DFT results

ωB97M-V/SMD//B3LYP-D4 predicts that the first transition state for breaking the Ta-O bond between TaO(OH)2 and OTaO(OH)2 (Ta2O5 cluster model) by HF2⁻ in the presence of NH4⁺ in water (3 further explicit waters, etchant at 1 mol/L, its parts already together, a path on which the metal first binds the new group; at this point: Ta-F forms and H transfer) has a Ta-O Wiberg bond order (bond to the leaving group) of 0.77, an intrinsic atomic orbital charge on the central Ta of 1.94 e and an intrinsic atomic orbital charge on the leaving O of -0.81 e.